* PtNiCu2Al4 (Pmmm), +2% biaxial strain in the (001) plane: DFT-PBE V/N 13.6 A^3/atom